First-principles data

non-crystalline SiO2 with 4.1 surface OH groups per square nanometer, full inhibitor layer of (dimethylamino)dimethyl(octyl)silane (bound by SiMe2(nOct)(NMe2) + H* → SiC10H23* + C2H7N), lateral cell area 1.45 nm², 2.8 molecules per square nanometre
functional: optB88-vdW//r2SCAN+rVV10
remark: r2SCAN+rVV10 missed its lab check on layers' densities and losses; one patch of a glass that a learned potential made; the slab has a lower form
mean reaction energy, ΔE_rxn, per molecule: -1.49 eV
ΔE_r of re-attaching the weakest-held molecule: -1.68 eV

clean (110) facet of Mo, full inhibitor layer of pinacolborane (bound by HBpin → BC6H12O2* + ½ H2), lateral cell area 1.54 nm², 2.6 molecules per square nanometre
functional: optB88-vdW//r2SCAN+rVV10
remark: r2SCAN+rVV10 missed its lab check on layers' densities and losses; this form may be reached only by further steps
mean reaction energy, ΔE_rxn, per molecule: -1.83 eV
ΔE_r of re-attaching the weakest-held molecule: -1.91 eV

clean (110) facet of W, full inhibitor layer of tris(dimethylamino)(methyl)silane (bound by SiMe(NMe2)3 → SiC5H15N2* + C2H6N*), lateral cell area 1.48 nm², 1.3 molecules per square nanometre
functional: RPBE//r2SCAN+rVV10
remark: r2SCAN+rVV10 missed its lab check on layers' densities and losses
mean reaction energy, ΔE_rxn, per molecule: 0.11 eV
ΔE_r of re-attaching the weakest-held molecule: 1.16 eV

bare Ru(0001), full inhibitor layer of CF3COOH (bound by CF3COOH → C2O2F3* + ½ H2), 1.57 nm² cell, 6.3 molecules per nm²
functional: RPBE//r2SCAN+rVV10
remark: r2SCAN+rVV10 missed its lab check on layers' densities and losses
mean reaction energy, ΔE_rxn, per molecule: 0.06 eV
ΔE_r of re-attaching the weakest-held molecule: 2.24 eV

amorphous MoO3 with 4.1 OH per nm² (a model of molybdenum's native oxide), full inhibitor layer of pyridine (bound by pyridine → C5H4N* + H*), 1.46 nm² cell, 2.0 molecules per nm²
functional: rev-vdW-DF2//r2SCAN+rVV10
remark: r2SCAN+rVV10 missed its lab check on layers' densities and losses; its electronic state is in doubt; not fully relaxed; one more molecule would fit; one patch of a glass that a learned potential made; sensitive to the site; some protons have moved; this layer may not form
mean reaction energy, ΔE_rxn, per molecule: -1.01 eV
ΔE_r of re-attaching the weakest-held molecule: -0.49 eV

clean (111) facet of Cu, full inhibitor layer of butyltrihydroxysilane (bound by Si(nBu)(OH)3 → SiC4H11O3* + ½ H2), lateral cell area 1.48 nm², 5.4 molecules per square nanometre
functional: r2SCAN+rVV10
remark: this method missed its lab check on layers' densities and losses
mean reaction energy, ΔE_rxn, per molecule: -1.43 eV
ΔE_r of re-attaching the weakest-held molecule: -1.96 eV

hydroxylated monoclinic ZrO2(-111), with 4.5 bridging OH per nm², full inhibitor layer of butanal (bound by butanal + H* → C4H9O*), 1.33 nm² cell, 3.0 molecules per nm²
functional: rev-vdW-DF2//r2SCAN+rVV10
remark: r2SCAN+rVV10 missed its lab check on layers' densities and losses
mean reaction energy, ΔE_rxn, per molecule: -1.28 eV
ΔE_r of re-attaching the weakest-held molecule: -1.18 eV

Si(100)-(2×1), with one H on each dimer atom, full inhibitor layer of butylphosphonic acid (bound by BuPO3H2 + H* → PC4H10O3* + H2), 1.18 nm² cell, 5.1 molecules per nm²
functional: r2SCAN+rVV10
remark: this method missed its lab check on layers' densities and losses; this layer may not form
mean reaction energy, ΔE_rxn, per molecule: -1.53 eV
ΔE_r of re-attaching the weakest-held molecule: -1.23 eV